compound; case; functional; remark; result
β-Si3N4(0001) with 6.0 NH2 and 6.0 NH per nm²; "band of the Si-N stretch of NH2 bonded to Si (mixed with the motion of the slab's own bonds; one mode per cell) at the reacting site before the step N-H* + B2H6 → N-B2H5* + H2, 1.5 nm² cell"; PBEsol; -; mean bond length ⟨r⟩ of the stretching bonds 1.732 Å
α-cristobalite SiO2(101) slab bearing 4.9 single silanols (≡Si-OH) per square nanometer of surface; "band of the O-H stretch of hydrogen-bonded OH bonded to Si (the higher in wavenumber of 2 such; one mode per cell) at the reacting site before the step O-Mo(NMe2)3* → O-MoH(NMe2)2* + MeN=CH2 (earlier: Mo(NMe2)4 binds at O-H and loses NMe2 as HNMe2), 1.6 nm² cell"; r2SCAN+rVV10; -; "mean bond length ⟨r⟩ of the stretching bonds 0.976 Å; Cartesian interatomic force constant along the bond 43.5 eV/Å²; dHB(H···O) 2.04 Å"
AlN(10-10) fully covered with Al–NH2 and N–H groups (one adsorbate per top-layer Al or N); band of the Al-N stretch of NH2 bonded to Al (4 modes per cell) at the reacting site after the step N-H* + N-Hf(NH2)3* → (N)2Hf(NH2)2* + NH3 (earlier: HfCl4 binds at N-H and loses Cl as HCl, then NH3 replaces the grafted group's Cl with NH2, releasing HCl (three times)), 0.9 nm² cell; PBEsol; the product may have lower forms; mean bond length ⟨r⟩ of the stretching bonds 1.831 Å
amorphous InGaZnO4 with 6.9 OH per nm²; "band of the Hf-Cl stretch of Cl bonded to Hf (the higher in wavenumber of 2 such; one mode per cell) at the reacting site before the step O-H* + O-HfCl3* → (O)2HfCl2* + HCl (earlier: HfCl4 binds at O-H and loses Cl as HCl), 1.2 nm² cell"; r2SCAN+rVV10; one small patch, and a learned potential made the glass; "mean bond length ⟨r⟩ of the stretching bonds 2.323 Å; Cartesian interatomic force constant along the bond 15.4 eV/Å²"
clean (010) surface of the β polymorph of Ga2O3; band of the symmetric C-H stretch of CH3 bonded to Si (3 modes per cell) at the reacting site after the step SiMe3(NMe2) → SiMe3* + NMe2*, 1.4 nm² cell; PBEsol; the product may have lower forms; mean bond length ⟨r⟩ of the stretching bonds 1.106 Å
Ru(0001), with a quarter layer of O in hcp hollows (2×2); "band of the C-C stretch of CH bonded to two C and Ru (the 3rd highest in wavenumber of 3 such; 3 modes per cell) at the reacting site after the step RuCp2 → C10H9Ru* + H* (RuCp2 dissociates at a C-H bond of a ring), 1.0 nm² cell"; r2SCAN+rVV10; the product may have lower forms; "mean bond length ⟨r⟩ of the stretching bonds 1.438 Å; Cartesian interatomic force constant along the bond 25.8 eV/Å²; assigned motion's contribution to the vibrational band 55 %"
otherwise hydrogen-terminated Si(110) surface; "band of the Si-H stretch of SiH bonded to three Si (the higher in wavenumber of 2 such; one mode per cell) at the reacting site after the step SiH3CH3(g) → SiH3* + CH3* (at two bonded surface atoms (bare Si and bare Si)), 1.3 nm² cell"; r2SCAN+rVV10; the product may have lower forms; "mean bond length ⟨r⟩ of the stretching bonds 1.490 Å; Cartesian interatomic force constant along the bond 16.1 eV/Å²"
pristine Rh(111); band of the Rh-O stretch of O bonded to Mo and Rh (one mode per cell) at the reacting site after the step MoO2Cl* → MoO2* + Cl* (earlier: MoO2Cl2 dissociates at its bond to Cl), 1.0 nm² cell; PBEsol; the product may have lower forms; mean bond length ⟨r⟩ of the stretching bonds 2.077 Å
OH-covered monoclinic HfO2(-111) (2.3 terminal OH nm⁻², 2.3 bridging OH nm⁻²); band of the antisymmetric C-H stretch of CH3 bonded to C (3 modes per cell) at the reacting site after the step O-H* + AlEt3 → O-AlEt2* + C2H6, 1.3 nm² cell; r2SCAN+rVV10; the product may have lower forms; "mean bond length ⟨r⟩ of the stretching bonds 1.096 Å; Cartesian interatomic force constant along the bond 29.0 eV/Å²"